DFT results

compound, space group, system, functional, remark, result, lab value
orthorhombic Mo2TiWS8, #25, "point defect Vac_Mo^0 (site 1 of 2), 24 atoms per supercell", vdW-DF-cx, -, density of states within about 0.4 eV of the Fermi level 0.622 states/eV per atom, -
(100) orthorhombic Ga2Hf surface, #65, 3.9 Å thick film, DFT-PBEsol, -, density of states within about 0.2 eV of the Fermi level 0.757 states/eV per atom, -
orthorhombic In6AsSb5, #38, -, DFT-r2SCAN, doubtful: it includes the strain energy of another functional's geometry, formation energy -0.1 eV/atom, -
(110) tetragonal GaRu2Sc3 surface, #123, 9.1 Å thick film, DFT-r2SCAN, -, work function 4.0 eV, -
monoclinic Cd4PtPdY3, #8, -, DFT (LDA), doubtful: it includes the strain energy of another functional's geometry, energy of mixing from Y3Pd2Cd4 and Y3Pt2Cd4 in the C2/m structure -0.399 meV/atom, -
orthorhombic Pt5Ti5Ge2Si3, #44, "point defect Hf_Ti (site 1 of 3), Hf doping level: 10%", evGW0@r²SCAN, -, theoretical widest gap near the Fermi level 1.487 eV; theoretical gap between filled and empty levels 1.487 eV, -
In3Se4, C2/m, "(110) surface, 3.8 Å film", DFT-r2SCAN, "doubtful: a missing or small moment may come from starting with too little spin, or none", theoretical band gap 0.0 eV, "In3Se4 (phase not stated): optical gap 0.55 eV (approximate, self-doped n-type)"
trigonal SnTi2TaSe8, #156, "point defect Vac_Se^0 (site 5 of 8), 36 atoms per supercell", r²SCAN+D3(BJ), -, density of states within about 0.4 eV of the Fermi level 0.319 states/eV per atom, -
Ru4Ni3, -, "(100) film, about 8 Å thick ({221} on the underlying cubic axes), with Rh for the outermost Ru", TM, -, work function 4.7 eV, -
hexagonal IrLi2Si3, #194, -, MACE-MPA-0 (machine-learned potential), -, formation energy -0.4 eV/atom, -
monoclinic Ti2Se, #12, -, DFT-r2SCAN, -, lattice constant a 13.86 Å; lattice constant b 3.449 Å; lattice constant c 9.117 Å; density 5.326 g/cm³; mean distance to the nearest neighbour 2.609 Å; β of the conventional cell 90.98 °, -
(010) orthorhombic MoTa5 surface, #65, 13.8 Å thick film, DFT-HSE06, -, density of states within about 0.2 eV of the Fermi level 1.004 states/eV per atom, -
CaB2C2, I4/mcm, -, PET-OMat-S (machine-learned potential), -, shear modulus (Hill average) 86.71 GPa; Young's modulus (Hill average) 212.1 GPa; elastic constant C11 406.9 GPa; elastic constant C12 206.8 GPa; elastic constant C13 19.72 GPa; elastic constant C33 124.5 GPa, -
rhombohedral CuSr2Ba, #160, "point defect Sc_Sr (site 1 of 2), 1 of 14 replaced", DFT-r2SCAN, -, lattice constant a 4.430 Å; lattice constant c 32.18 Å; mean distance from the doped site to its 3 nearest neighbours 2.650 Å; change in volume per atom -2.998 %, -
molybdenite (molybdenum(IV) sulfide), #194, "point defect Li_Mo, 1 of 8 replaced", MS-B86bl, "doubtful: the moment doesn't fit the electron count, so bands are partly filled on this k-mesh", net spin moment of the cell 2.192 μB; largest spin moment on one atom 0.321 μB, -
hexagonal ScLuY2O6, #187, "point defect Vac_Y^0, 30-atom supercell, referenced to the pure elements", DFT-HSE06, doubtful: it includes the strain energy of another functional's geometry, formation energy 14.8 eV, -
SrIn2P2, R-3m, "Sn substituting for P, 1 in 14", DFT-r2SCAN, -, lattice constant a 4.176 Å; lattice constant c 26.75 Å; mean distance from the doped site to its 3 nearest neighbours 2.769 Å; change in volume per atom 1.866 %, -
tetragonal TlMgCsF4, #107, -, GAM, -, volume 19 Å³/atom, -
(110) cubic RhMgSb surface, #216, 8.7 Å thick film, HISS, -, density of states within about 0.2 eV of the Fermi level 0.404 states/eV per atom, -
Mo3Al2C, P4132, -, PBEsol+SOC, -, density of states within about 0.4 eV of the Fermi level 0.662 states/eV per atom, -
trigonal Fe2Si (diiron silicide), #164, "(11-20) surface, 7.8 Å thick film", DFT-PBEsol, -, mean distance to the nearest neighbour 2.346 Å; distance between the film's outermost nuclei 5.985 Å; shortest distance between two atoms 2.316 Å, -
InSb5Te9, Cm, "sheet, 2 layers", HSE06+D3, -, theoretical smallest direct gap 0.787 eV, -
Au5Zn4Al, P4/mmm, "(110) surface, 6.7 Å film", DFT-PBEsol, doubtful, density of states within about 0.2 eV of the Fermi level 0.309 states/eV per atom, -
monoclinic Nb2Ti3CN4, #12, "point defect Hf_Ti (next to 2 C and 4 N), Hf doping level: 11.1%", DFT-r2SCAN, -, lattice constant a 10.27 Å; lattice constant b 3.067 Å; lattice constant c 7.531 Å; mean distance from the doped site to its 6 nearest neighbours 2.196 Å; change in volume per atom 1.403 %, -